DFT results

Within r2SCAN+rVV10, cubic LaB6 (111) deposited on hexagonal Mg (0001) is found to have an ideal work of separation (W_sep) of 1.29 J m-2, a d_min (film–substrate) of 2.37 Å and a work function difference (film minus the substrate) of 0.195 eV. orthorhombic MoO3 (100) deposited on cubic PbSe (110) was studied in r2SCAN+rVV10, where its ideal work of separation (W_sep) equals 0.419 J m-2, its d_min (film–substrate) equals 2.71 Å and its interface dipole Δ equals 2.17 eV. monoclinic TaTe2 (20-1) deposited on fcc Co (110) was studied in r2SCAN+rVV10, where its ideal work of separation (W_sep) equals 1.41 J m-2, its d_min (film–substrate) equals 2.44 Å and its work function difference (film minus the substrate) equals 0.204 eV. Within r2SCAN+rVV10, orthorhombic PtSi (100) deposited on orthorhombic FeB (001) is found to have an ideal work of separation (W_sep) of 2.88 J m-2, a d_min (film–substrate) of 2.03 Å and a work function difference (film minus the substrate) of 0.392 eV.